Simulation summary

Y3Cu2Ag3 (space group P-62m, no. 189) by r²SCAN -> calculated Eg 0.00 eV
MgMnP2O7 (space group C2, no. 5) by HSE -> calculated Eg 5.71 eV
K2SrTiO4 (space group Pmn21, no. 31) by HSE -> calculated Eg 4.89 eV
Ba2GaZrTe5 (space group Cmc21) by HSE -> calculated Eg 0.00 eV
Sr4PdGa3 (space group Pmm2, no. 25) by r²SCAN -> calculated Eg 0.00 eV
CoNiRh4Ga2 (space group P4/mmm, no. 123) by r²SCAN -> calculated Eg 0.00 eV
Hf6FeCo5 (space group Immm) by r²SCAN -> calculated Eg 0.00 eV
La2HfN2Se2 (space group I4/mmm, no. 139) by HSE -> calculated Eg 1.75 eV
Mn2Pd8Sb (space group C2/m, no. 12) by r²SCAN -> calculated Eg 0.00 eV
HgSnGeO5 (space group C2/c, no. 15) by HSE -> calculated Eg 2.73 eV
Cs2AgIrF6 (space group Fm-3m, no. 225) by r²SCAN -> calculated Eg 2.01 eV
La6RhCl11 (space group C2/m, no. 12) by HSE -> calculated Eg 1.30 eV
AuF3 (space group R-3c, no. 167) by r²SCAN -> calculated Eg 0.24 eV
ZnC2O4N4H6 (space group Pc, no. 7) by HSE -> calculated Eg 6.91 eV
Cs3Ca2PaSe6 (space group C2/m, no. 12) by r²SCAN+rVV10 -> calculated Eg 2.04 eV
AcUZrS6 (space group P-31c) by HSE -> calculated Eg 2.51 eV
InPO4 (space group I41/amd, no. 141) by HSE -> calculated Eg 5.14 eV; vs lab value: InPO4 (Cmcm): band gap = 3.8 eV
Rb2LiNiF6 (space group I4/mmm, no. 139) by HSE -> calculated Eg 3.06 eV
Cr5O2(PO4)2 (space group P-1, no. 2) by HSE -> calculated Eg 3.65 eV
V3O7 (space group I4/mmm, no. 139) by HSE -> calculated Eg 0.00 eV
KRhZnH6 (space group P312, no. 149) by HSE -> calculated Eg 3.04 eV
C7H5FN2S (space group P21/c, no. 14) by HSE -> calculated Eg 4.25 eV
CeCmV2O8 (space group I-4m2) by r²SCAN+U -> calculated Eg 0.33 eV
Sr2Ca3Sb3 (space group P63/mcm) by HSE -> calculated Eg 0.00 eV
TmAgPb (space group P-62m, no. 189) by HSE (remark: 4f levels left out) -> calculated Eg 0.00 eV
Bi2GeSe4 (space group R3m, no. 160) by HSE -> calculated Eg 0.46 eV
Cs2RbAuF6 (space group Fm-3m, no. 225) by HSE -> calculated Eg 3.11 eV
Mn3Cr2Si3O12 garnet by HSE -> calculated Eg 4.60 eV
Sn3B4O9 (space group P21/c, no. 14) by r²SCAN -> calculated Eg 3.12 eV
CuMn2InSe4 (space group I-42m) by HSE -> calculated Eg 1.94 eV
NaSiBO4 (space group P63) by r²SCAN -> calculated Eg 6.30 eV
NaTi2V3O12 (space group R-3c, no. 167) by HSE -> calculated Eg 3.59 eV